Simulation summary

intermetallic Cr$_{2}$Ni$_{9}$Al (#123) | r2SCAN+SOC | orbital moment per Cr atom (M ∥ c): 0.004 μB | m$_{L}$(Cr) with spins along the a direction: 0.003 μB
intermetallic MoCr$_{2}$Pt$_{9}$ (#123) | r2SCAN+SOC | orbital moment per Mo atom (M ∥ c): 0.012 μB | m$_{L}$(Mo) with spins along the a direction: 0.013 μB
scandium iron germanide (ScFe$_{2}$Ge$_{2}$) (#139) | r2SCAN+SOC | orbital moment per Fe atom (M ∥ c): 0.062 μB | m$_{L}$(Sc) with spins along the a direction: 0.016 μB | m$_{L}$(Fe) with spins along the a direction: 0.062 μB
zinc indium chromium sulfide (Zn$_{2}$InCr$_{3}$S$_{8}$) (#166) | r2SCAN+SOC | orbital moment per Cr atom (M ∥ c): -0.017 μB | m$_{L}$(Cr) with spins along the a direction: -0.017 μB
sodium thallium manganese chloride (NaTl$_{3}$Mn$_{2}$Cl$_{8}$) (#164) | r2SCAN+SOC | m$_{L}$(Mn) with the spin axis along [0.50 1 −0.95]: 0.005 μB | m$_{L}$(Mn) with spins along the a direction: 0.006 μB
intermetallic Mn$_{6}$RuPt (#123) | r2SCAN+SOC | m$_{L}$(Pt) with spins along the a direction: 0.036 μB | orbital moment μ$_{L}$ of Ru for b-axis magnetisation: -0.007 μB | orbital moment μ$_{L}$ of Pt for b-axis magnetisation: 0.020 μB
titanium iron germanide (Ti$_{2}$Fe$_{3}$Ge) (#166) | r2SCAN+SOC | orbital moment per Ti atom (M ∥ c): -0.020 μB | orbital moment per Fe atom (M ∥ c): 0.047 μB | m$_{L}$(Ti) with spins along the a direction: -0.027 μB | m$_{L}$(Fe) with spins along the a direction: 0.051 μB
SrFe2Ga9 (P6/mmm) | r2SCAN+SOC | orbital moment per Fe atom (M ∥ c): 0.029 μB | m$_{L}$(Fe) with spins along the a direction: 0.040 μB